compound & symmetry & system & functional & remark & calculated Eg [eV] & lab value \\
\hline
Ru2CoCu(11-20) surface & #187 & 3.9 Å thick layer & HSE06 hybrid DFT & - & 0.00 & - \\
CaLaNi4Ge2(11-20) surface & #187 & 8.1 Å thick layer & HSE06 hybrid DFT & - & 0.00 & - \\
IrRh2CoAl4(10-10) surface & #166 & 3.6 Å thick layer & PBEsol+DMFT & - & 0.00 & - \\
Mo3Co3Al2 & #155 & - & HSE06 hybrid DFT & - & 0.00 & - \\
Pt7Cu5(010) surface & #12 & 12.1 Å thick layer & HSEsol & - & 0.00 & - \\
AuSn2Sb & #166 & - & HSEsol & - & 0.00 & - \\
NiAl5 & #164 & - & DFT (PBEsol) & - & 0.00 & - \\
Fe2Ge & - & (10-10) surface slab, around 11 angstroms thick, outermost iron swapped out for platinum & r2SCAN meta-GGA & - & 0.00 & - \\
BaBi2F12 & #2 & freestanding sheet, 2-layer-thick film & HISS & - & 5.92 & - \\
β-cristobalite-type germanium dioxide(110) surface & #122 & 7.2 Å thick layer & r2SCAN meta-GGA & - & 2.89 & bulk GeO2 (rutile, P42/mnm): band gap 4.68 eV \\
Pb5CdS6 & #12 & - & HSE06 hybrid DFT & - & 1.34 & - \\
ordered CuInTe1.5S0.5 & #5 & - & DFT (PBEsol) & doubtful: the gap is so narrow that the bands may be crossed or inverted & 0.10 & - \\